Simulation summary

* NaTlCr2O8 (I-4): r²SCAN net spin moment 0.0 μB/atom
* WBeB (I4_1md): r²SCAN net spin moment 0.0 μB/atom
* Li2GeI4 (Imma): r²SCAN net spin moment 0.0 μB/atom
* Tb2Mo2C3 (C2/m): r²SCAN (remark: 4f moments left out) net spin moment 0.0 μB/atom
* Na2Mg(PO4)F (Pbcn): r²SCAN net spin moment 0.0 μB/atom
* sulvanite Cu3NbSe4 (P-43m): r²SCAN net spin moment 0.0 μB/atom
* Ga7Zr3N10 (R3m): r²SCAN net spin moment 0.0 μB/atom
* SrAlTcO6 (F-43m): GGA-PBEsol net spin moment 0.0 μB/atom
* Ca3YTe4 (Pm-3m): LDA net spin moment 0.0 μB/atom
* RbBeSb (C2/m): HSE06 net spin moment 0.0 μB/atom
* BaAl2O(BO3)2 (R32): GGA-PBEsol net spin moment 0.0 μB/atom
* Mn2FeB4 (Immm): r²SCAN net spin moment 1.0 μB/atom
* Ag2Ta3TeS6 (Amm2): r²SCAN net spin moment 0.0 μB/atom
* CsSbS2 (C2/c): r²SCAN+rVV10 net spin moment 0.0 μB/atom
* Bi2PoTe2 (R-3m): rev-vdW-DF2 net spin moment 0.0 μB/atom
* Pt3Hg (P4/mmm): GGA-PBEsol net spin moment 0.0 μB/atom
* VO2(ClO2) (Cmc21): r²SCAN+rVV10 net spin moment 0.0 μB/atom
* Cs3KHBr5 (P-62m): r²SCAN+rVV10 net spin moment 0.0 μB/atom
* HfTaCAs (P-3m1): r²SCAN net spin moment 0.0 μB/atom
* CeGaSbO6 (P312): r²SCAN net spin moment 0.0 μB/atom
* ZrSiSe (P4/nmm): GGA-PBEsol net spin moment 0.0 μB/atom
* Ba3Y(PO4)3 (R3c): r²SCAN net spin moment 0.0 μB/atom
* OsGaAl (P4/nmm): r²SCAN+rVV10 net spin moment 0.0 μB/atom
* Ra2MgCl6 (Fm-3m): r²SCAN+rVV10 net spin moment 0.0 μB/atom